Computed values

AgCu2I4 [P-42m] was studied in rev-vdW-DF2, where its density of states within about 0.4 eV of the Fermi level equals 0.783 states/eV per atom.
Within RS-DDH, Bi at the S position (Bi_{S}) (site 2 of 3) in NaP₂S₆Sc [Fdd2, orthorhombic] (sublattice concentration 1/24) is found to have a calculated widest gap near the Fermi level of 1.944 eV, a calculated gap between filled and empty levels of 1.944 eV, a net spin moment of the cell of 1 μB and a largest spin moment on one atom of 0.393 μB.